Calculated properties

formula & system & theory & remark & lower end of the Al–Al bond-length range [Å] & maximum bond distance r$_{max}$(Al–Al) [Å] & substrate–adsorbate bond distance d(Al–Mo) [Å] \\
\hline
bare (111)-oriented aluminum surface & surface Al atom (bonded to 9 Al, and to Mo of the adsorbate; 0.3 Å below the adsorbate-free surface's top heavy atom) beside the adsorbed product of the step MoF6 → MoF5* + F*, coverage 0.91 per nm² & r2SCAN+rVV10 & the product may have lower forms & 2.63 & 2.96 & 2.68 \\